SnO2-In2O3-MgO glass (molar ratio 58.5:17:24.6) by DFT-r2SCAN (remark: a learned potential made the glass) => dielectric constant κ (static) 14.459
amorphous Si81Al19 oxide by r²SCAN+rVV10 (remark: a learned potential made the glass) => material density 2.30 g/cm³